Ga4As3Bi [No. 215], under +1.5% shear between [001] and [110]
functional: DFT-PBEsol
remark: doubtful: the k-mesh, or the interpolation on it, may be too coarse
energy relative to the unstrained cell: 0.553 meV/atom
shear stress: 0.560 GPa

barium dititanate (BaTi2O5) [No. 62], uniaxial strain ε = +1.6% along [010]
functional: PET-MAD-S 1.6 (machine-learned potential)
energy relative to the unstrained cell: 1.594 meV/atom
uniaxial stress, positive in tension: 2.320 GPa

CuCo5 [No. 10], (010) plane strained biaxially by +3%
functional: PET-OMat-S (machine-learned potential)
energy relative to the unstrained cell: 20.44 meV/atom
mean in-plane stress, positive in tension: 9.557 GPa

TiHf3C2S2 [No. 164], (0001) plane strained biaxially by +2.4%
functional: DFT-PBEsol
energy relative to the unstrained cell: 17.89 meV/atom
mean in-plane stress, positive in tension: 8.298 GPa

nickel digermanide (NiGe2) [No. 64], (010) plane strained biaxially by -1%
functional: MACE-MPA-0 (machine-learned potential)
energy relative to the unstrained cell: 1.849 meV/atom
mean in-plane stress, positive in tension: -1.958 GPa

C6H18N8O6S2 [P-1], -3.6% biaxial strain in the (001) plane, other dimensions held
functional: SevenNet-0+D3(BJ) (machine-learned potential)
energy relative to the unstrained cell: 3.198 meV/atom
mean in-plane stress, positive in tension: -1.810 GPa

indium monoselenide (InSe), nanosheet, uniaxial Δa/a0 = +0.8%, with a the shortest lattice vector
functional: DFT-PBEsol
energy relative to the unstrained cell: 0.276 meV/atom
uniaxial stress, positive in tension: 0.388 N/m

PbMgSSe [No. 160], uniaxial strain ε = +1.2% along [0001]
functional: DFT-PBEsol
energy relative to the unstrained cell: 0.743 meV/atom
uniaxial stress, positive in tension: 0.891 GPa

AuSbO2 [No. 166], (0001) plane strained biaxially by -1%
functional: DFT-PBEsol
energy relative to the unstrained cell: 1.186 meV/atom
mean in-plane stress, positive in tension: -0.956 GPa

Re2Ba6N6O [No. 148], +1.6% equibiaxial strain in (0001), other strain components zero
functional: DFT-PBEsol
remark: doubtful
energy relative to the unstrained cell: 5.458 meV/atom

InTlK4Cl6 [No. 12], (010) plane strained biaxially by +1%
functional: DFT (r2SCAN)
energy relative to the unstrained cell: 0.622 meV/atom
mean in-plane stress, positive in tension: 0.309 GPa

Cd2OTe [No. 122], +1.5% equibiaxial strain in (100), other strain components zero
functional: DFT (r2SCAN)
energy relative to the unstrained cell: 4.335 meV/atom
mean in-plane stress, positive in tension: 1.964 GPa